Simulation summary

ordered CaHf<sub>0.5</sub>Zr<sub>0.5</sub>Te<sub>3</sub> in P2<sub>1</sub>/c | HSE06 (remark: doubtful: it includes the strain energy of another functional's geometry) | mixing enthalpy with respect to Pnma CaHfTe<sub>3</sub> and Pnma CaZrTe<sub>3</sub>: -0.297 meV atom⁻¹